DFT results

1. vanadium disilicide in P6222, #180, P bound to the Si vacancy, P coordinated by 5 V and 9 Si: DFT-r2SCAN d_min(P-V) 2.45 Å, d_min(P-Si) 2.48 Å, d(P–V_Si) with the vacancy at the nearest ideal Si site 0.04 Å